r2SCAN+rVV10 run on single Au atom adsorbed at the B step edge (triangular microfacet) of Mg(0001) (remark: the adatom is metastable, as it's lower once it enters or rearranges the surface) finished: nearest-neighbor Mg distance at the step foot = 2.55 Å, unsigned Hirshfeld atomic spin moment at the foot of the step = 0.00 Bohr magnetons